Calculations on Cd2HgZnS4 (space group Pm) with GGA-PBEsol yield a K0 of 64 GPa. With MACE-MPA-0 (machine-learned potential), we obtain for Fe3Co2PtNi6 (space group Pm) a Hill-averaged shear modulus GH of 85.82 GPa, a Young's modulus E in the Hill approximation of 224.1 GPa, a highest Γ-point phonon frequency of the simulation cell of 248.5 cm⁻¹, a mixing energy relative to FePtNi₂ and FeCoNi₂ in the Pm structure of 1.935 meV atom⁻¹, a Poisson's ratio (Voigt–Reuss–Hill average) of 0.305 and a vL (polycrystal) of 5.570 km/s. Calculations on RbNiBr3 (space group P63/mmc) with r²SCAN (remark: not the ground state) yield a total magnetic moment per atom of 0.40 μB per atom. With GGA-PBEsol, we obtain for a Mg atom occupying an Ag lattice site in Ag₂MnF₅ (space group C2/c) (sublattice concentration 1/8) (remark: doubtful: it relaxed to a cell whose proportions differ from the given one's by over 8%) a net μ_spin per cell of 1 μ_B and a max. atomic spin moment ms of 4.222 μ_B. Calculations on Ca2Rh2Sb (space group C2/c) with HSE yield a computed E_gap of 0.00 eV. With HSE, we obtain for LaAgAl₄Ge₂ (space group R3̄m) a computed E_gap of 0.00 eV. Calculations on NaCl-type neptunium monotelluride with HSE12s (remark: doubtful: the run may have ended in a false, metastable or unconverged electronic or spin state) yield a max. atomic spin moment ms of 3.722 μ_B. Calculations on a (010)-oriented Ti₃MoCo₂Si₃ surface (space group Amm2) (film thickness 5.4 Å) with optPBE-vdW yield a density of states N(E) averaged over approximately EF ± 0.2 eV of 0.924 states/eV per atom, a spin polarization near EF of -21.51 % and a max. atomic spin moment ms of 0.626 μ_B. With r²SCAN, we obtain for Hf2CoN2 (space group I4/mmm) a volume per atom of 11.6 Å^3/atom. Calculations on Au substituting for Pd (site 2 of 3) in Ba2Pd4InSn3 (space group C222) (1 in 12) with GGA-PBEsol yield a density of states N(E) averaged over approximately EF ± 0.4 eV of 0.586 states/eV per atom. With GGA-PBEsol, we obtain for Ba₂SnIn (space group Cm) a computed E_gap of 0.00 eV. Calculations on a (010)-oriented TaVWSi₆ surface (space group Fmm2) (film thickness 4.0 Å) with r2SCAN+D3(BJ)-ATM yield a workfunction of 4.42 eV. Calculations on C substituting for S (6-fold site) in Nb3S4 (space group P63/m) (1 in 16) with SevenNet-0 (machine-learned potential) yield a ΔE_sub of 1.83 eV. Calculations on IrSnSe (space group P2₁/c) with GGA-PBEsol yield a polycrystalline transverse sound velocity of 2.671 km/s and a Debye characteristic temperature from elastic data of 325.6 K. With r²SCAN, we obtain for a (010)-oriented film of strontium metatantalate (thickness ≈ 8 Å, indices referred to the ordered cell, Sb substituted for the outermost Ta) a computed E_gap of 3.18 eV. Calculations on the (11-20) surface of TiPdGe (space group P63mc) (8.4 Å film) with LDA (remark: doubtful: it includes the strain energy of another functional's geometry) yield a surface formation energy of 2.06 J m-2.